Calculated properties

C$_{16}$H$_{10}$FNOS [P$\bar{1}$] | r²SCAN + spin-orbit coupling | spin-splitting energy ΔE (VB) 0.00 meV | valence-band spin-splitting coefficient α 0.00 eV Å | spin splitting of the conduction band 0.00 meV | conduction-band spin-splitting coefficient α 0.00 eV Å
Au$_5$Ag$_7$ [C2/m] | r²SCAN | electronic density of states N(E$_F$) with SO coupling 0.27 per eV per atom
In$_2$AuLa$_6$ [P$\bar{6}$2m] | r²SCAN | cell volume per atom 32.8 Å³ per atom
V$_2$ScRb$_3$O$_8$ [P$\bar{3}$m1] | r²SCAN + spin-orbit coupling | spin-splitting energy ΔE (VB) 0.00 meV | valence-band spin-splitting coefficient α 0.00 eV Å | spin splitting of the conduction band 0.00 meV | conduction-band spin-splitting coefficient α 0.00 eV Å
Cu$_4$PdNi$_4$ [I4/mmm] | r²SCAN | mean Ni Bader volume 11.0 Å3 | mean Pd Bader volume 15.2 Å3 | mean Cu Bader volume 11.0 Å3
C11H15N3O3 [P21] | r²SCAN+rVV10 | a-axis hole effective mass 9.1 m_0 | effective hole mass parallel to b 9.1 m_0
Ga$_3$VTi$_2$ [Immm] | r²SCAN | Ti 3d electron count per atom (filled states) 2.9 | occupied Ti 3d band center relative to the Fermi level -1.41 eV | V 3d electron count per atom (filled states) 3.9 | occupied V 3d band center relative to the Fermi level -1.45 eV | Ga 4s electron count per atom (filled states) 1.1 | occupied Ga 4s band center relative to the Fermi level -6.73 eV
CuPtCa$_2$ [Amm2] | r²SCAN | color coordinate L* 76 | CIELAB a* (+ red, − green) -2 | b* (CIELAB color) 1 | chroma C* 2
Pd$_2$Si$_3$ [P6$_3$/mmc] | r²SCAN | interband imaginary permittivity ε″ at 0.5 eV 35 | interband imaginary permittivity ε″ at 0.75 eV 28 | interband imaginary permittivity ε″ at 1 eV 18 | interband imaginary permittivity ε″ at 1.25 eV 11 | interband imaginary permittivity ε″ at 1.5 eV 8.9 | interband imaginary permittivity ε″ at 2 eV 14
Na$_2$K$_3$I$_3$Br$_2$ [I4/mmm] | r²SCAN+rVV10 | energy spacing of the two uppermost valence bands 0.00 eV
cubic quadruple perovskite Mn$_7$CaO$_{12}$ | r²SCAN+U | C$_{11}$ 299 GPa | C$_{12}$ 151 GPa | C$_{44}$ 89.0 GPa
Am$_2$GaSbO$_7$ [Imma] | r²SCAN | effective hole mass parallel to b 1.6 m_0 | m$_h$* (∥ c) 8.1 m_0 | a-axis hole effective mass 14 m_0